optB88-vdW gives a neutral mercury vacancy defect (VHg) in NaBaHgBi intermetallic (F$\bar{4}$3m) (32-atom cell, chemical potentials of the pure elements) (remark: doubtful: it includes the strain energy of another functional's geometry) a ΔE$_f$ of 0.73 eV.

hybrid DFT (HSE06) gives a neutral tin vacancy defect (VSn) in InSnBi intermetallic (P3m1) (27-atom cell, chemical potentials of the pure elements) (remark: doubtful: it includes the strain energy of another functional's geometry) a ΔE$_f$ of 0.00 eV.